Simulation summary

Task: estimate the MACE-MPA-0 (machine-learned potential) result for Bi2FeTa6 (P-62m).
Answer: lowest zone-centre optic mode frequency (negative when imaginary) 36.44 cm^-1

Task: estimate the PET-OMat-S (machine-learned potential) result for Cu2Ag2Co (I4/mmm).
Answer: lowest zone-centre optic mode frequency (negative when imaginary) 76.66 cm^-1

Task: estimate the PBEsol result for Y8C2BiAs3 (Amm2).
Answer: lowest zone-centre optic mode frequency (negative when imaginary) -54.96 cm^-1

Task: estimate the r2SCAN result for SrSbO3 (C2/m).
Answer: lowest zone-centre optic mode frequency (negative when imaginary) 73.32 cm^-1

Task: estimate the PBEsol result for Co2VNb3Si4 (C2).
Answer: lowest zone-centre optic mode frequency (negative when imaginary) 116.7 cm^-1

Task: estimate the PBEsol result for LiRhS2 (R-3m).
Answer: lowest zone-centre optic mode frequency (negative when imaginary) 138.7 cm^-1

Q: What does MACE-MPA-0 (machine-learned potential) give for Al3PdAg2 (P3m1)?
A: The lowest zone-centre optic mode frequency (negative when imaginary) is 35.24 cm^-1.

Task: estimate the r2SCAN+D3(BJ) result for C20H20F6O4PS12 (P-1) (at 1.5 GPa).
Answer: lowest zone-centre optic mode frequency (negative when imaginary) 39.74 cm^-1